DFT results

With DFT (r2SCAN), we obtain for the RhIrW2(100) surface [I4/mmm] (thickness t = 5.8 Å) a density of states within about 0.2 eV of the Fermi energy of 0.893 states/eV per atom.

With HISS, we obtain for Ga3Rh2Ru [P4/mmm] a density of states within about 0.2 eV of the Fermi energy of 0.169 states/eV per atom.

With DFT-PBEsol, we obtain for SnLa4Se3 [I4/mmm] a density of states within about 0.2 eV of the Fermi energy of 0.454 states/eV per atom, a Voigt–Reuss–Hill shear modulus of 35.24 GPa, a Young's modulus (Voigt–Reuss–Hill average) of 90.06 GPa, an elastic constant C11 of 167.0 GPa, an elastic constant C12 of 16.45 GPa and an elastic constant C13 of 16.78 GPa.

With DFT-PBEsol, we obtain for the Al2Ir6B(111) surface [Fm-3m] (thickness t = 13.6 Å) a density of states within about 0.2 eV of the Fermi energy of 0.678 states/eV per atom.

Calculations on the (100) surface of Zr2AuGe2 [P4/mbm] (3.4 Å film) with MS1 yield a density of states within about 0.2 eV of the Fermi energy of 0.826 states/eV per atom.

With r2SCAN+D3(BJ), we obtain for the InZnPd2(110) surface [Fm-3m] (thickness t = 11.1 Å) (remark: doubtful) a density of states within about 0.2 eV of the Fermi energy of 0.388 states/eV per atom.

Calculations on the MnTa4Si(101) surface [P4/mcc] (thickness t = 3.9 Å) with DFT (r2SCAN) yield a density of states within about 0.2 eV of the Fermi energy of 0.897 states/eV per atom.

With rVV10, we obtain for a two-dimensional (2D) nanosheet of VSb3Se8 [R-3m] (1L) a density of states within about 0.2 eV of the Fermi energy of 0.455 states/eV per atom and a largest local spin magnetic moment μ_spin of 1.012 μB.

Calculations on Sn2In [I4/mmm] with hybrid DFT (HSE06) yield a density of states within about 0.2 eV of the Fermi energy of 0.468 states/eV per atom.

Calculations on the Pt2Rh4Sc2B(101) surface [I4/mmm] (thickness t = 9.2 Å) with DFT (r2SCAN) yield a density of states within about 0.2 eV of the Fermi energy of 0.990 states/eV per atom.

With DFT (r2SCAN), we obtain for a two-dimensional (2D) nanosheet of PtSnTaS6 [Cm] (1L) a density of states within about 0.2 eV of the Fermi energy of 0.390 states/eV per atom.

Calculations on the (001) surface of LiVSi2O6 [C2/c] (7.4 Å film) with DFT-PBEsol yield a density of states within about 0.2 eV of the Fermi energy of 0.296 states/eV per atom, a degree of spin polarisation around E_F of 100 % and a largest local spin magnetic moment μ_spin of 2.076 μB.

Calculations on a (010) thin film of SnCuAuAg (roughly 9 angstroms thick, using the ordered phase's crystallographic axes) with DFT (r2SCAN) yield a density of states within about 0.2 eV of the Fermi energy of 0.303 states/eV per atom.

With DFT-PBEsol, we obtain for the (110) surface of TiVMoCo [P4mm] (10.6 Å film) a density of states within about 0.2 eV of the Fermi energy of 1.106 states/eV per atom.

Calculations on a two-dimensional (2D) nanosheet of titanium monofluoride [R-3m] (4-layer slab) with HSE06+D3(BJ) yield a density of states within about 0.2 eV of the Fermi energy of 0.258 states/eV per atom.

With hybrid DFT (HSE06), we obtain for Pd2InGa [P63/mmc] a density of states within about 0.2 eV of the Fermi energy of 0.228 states/eV per atom.

With optB88-vdW, we obtain for Ti2NbRu3 [P4/mmm] a density of states within about 0.2 eV of the Fermi energy of 0.624 states/eV per atom.

Calculations on the Pd3Pt4Sb(100) surface [I4/mmm] (thickness t = 4.0 Å) with HSE12s yield a density of states within about 0.2 eV of the Fermi energy of 0.539 states/eV per atom.

With DFT-PBEsol, we obtain for the Nb2Ta2Ti(110) surface [C2/m] (thickness t = 4.3 Å) a density of states within about 0.2 eV of the Fermi energy of 1.435 states/eV per atom.

With DFT-PBEsol, we obtain for Ni3Co4Ru [Pmm2] a density of states within about 0.2 eV of the Fermi energy of 1.251 states/eV per atom, a degree of spin polarisation around E_F of -34.78 %, a Voigt–Reuss–Hill shear modulus of 127.9 GPa, a Young's modulus (Voigt–Reuss–Hill average) of 326.7 GPa, a largest local spin magnetic moment μ_spin of 1.749 μB and a ν_VRH of 0.277.

Calculations on the In2ZnPd2(100) surface [P4/mbm] (thickness t = 6.9 Å) with DFT-PBEsol (remark: doubtful) yield a density of states within about 0.2 eV of the Fermi energy of 0.482 states/eV per atom.

Calculations on the V3AsN(110) surface [Cmcm] (thickness t = 5.9 Å) with hybrid DFT (HSE06) yield a density of states within about 0.2 eV of the Fermi energy of 0.515 states/eV per atom.

With DFT-PBEsol, we obtain for the Pd8Ti(001) surface [I4/mmm] (thickness t = 7.7 Å) a density of states within about 0.2 eV of the Fermi energy of 0.980 states/eV per atom.

Calculations on the (100) surface of CoSn2 [I4/mcm] (6.3 Å film) with GAM yield a density of states within about 0.2 eV of the Fermi energy of 0.782 states/eV per atom.

Calculations on the NiTaHf2(110) surface [P4/mmm] (thickness t = 11.0 Å) with DFT (LDA) yield a density of states within about 0.2 eV of the Fermi energy of 1.006 states/eV per atom.

Calculations on ScRhCoIn [F-43m] with DFT (r2SCAN) yield a density of states within about 0.2 eV of the Fermi energy of 0.265 states/eV per atom and an avg. Fermi velocity v_F of 3.671 10⁵ m/s.

With DFT-PBEsol, we obtain for the ZnPtTi4(101) surface [P4/mmm] (thickness t = 8.9 Å) a density of states within about 0.2 eV of the Fermi energy of 1.031 states/eV per atom.

With hybrid DFT (HSE06), we obtain for the ZnAgGd2(110) surface [P4/mmm] (thickness t = 7.6 Å) a density of states within about 0.2 eV of the Fermi energy of 0.698 states/eV per atom, a degree of spin polarisation around E_F of 17.21 % and a largest local spin magnetic moment μ_spin of 7.465 μB.

With DFT-PBEsol, we obtain for Au2Ba3Ge4 [C2/m] a density of states within about 0.2 eV of the Fermi energy of 0.579 states/eV per atom, a Voigt–Reuss–Hill shear modulus of 29.12 GPa, a Young's modulus (Voigt–Reuss–Hill average) of 73.75 GPa, a ν_VRH of 0.266, a polycrystalline longitudinal elastic wave velocity v_l of 3.510 km/s and a polycrystalline transverse sound velocity of 1.981 km/s.

Calculations on NpAsS [P4/nmm] with optB86b-vdW+SOC yield a density of states within about 0.2 eV of the Fermi energy of 1.818 states/eV per atom, a largest local spin magnetic moment μ_spin of 3.045 μB and a maximum magnitude of the site-projected orbital moment of 2.309 μB.

With DFT (r2SCAN), we obtain for the 4H hexagonal silver(10-11) surface (thickness t = 6.6 Å) a density of states within about 0.2 eV of the Fermi energy of 0.314 states/eV per atom.

Calculations on the (110) surface of Au8Zn2Sn [C2/m] (7.7 Å film) with optB88-vdW yield a density of states within about 0.2 eV of the Fermi energy of 0.317 states/eV per atom.